Computed values

When an N atom (bonded to 2 C and Si, and to Al of the surface; N-C 1.49 Å, N-Si 1.79 Å, N-surface Al 2.22 Å) of intact adsorbed SiMe2(NMe2)2 on F-terminated amorphous Al2O3 (7.2 F nm⁻²) (coverage 0.90 per nm²) is calculated with r²SCAN+rVV10 (remark: one small patch, and a learned potential made the glass; the surface is metastable, as it has a lower form), the height above the adsorbate-free surface's top heavy atom is 1.1 Å.